Computed values

Task: estimate the r²SCAN result for cubic SnCuMg [F-43m, No. 216].
Answer: electrical resistivity at 300 K 5.8 μΩ·cm

Task: estimate the the Bethe-Salpeter equation (on r2SCAN's bands) result for Li2B4O7 [P-1] (gap: G0W0).
Answer: BSE binding energy of the lowest singlet exciton 1.749 eV, splitting between the lowest singlet and the lowest bright exciton 405 meV, offset above S_1 of the lowest singlet exciton that is not optically dark 9 meV, total oscillator strength of the lowest bright exciton 0.15 per nm³, oscillator strength of the first bright exciton along its strongest polarization direction 0.5 per nm³ and E(S_1) − E(T_1) 278.0 meV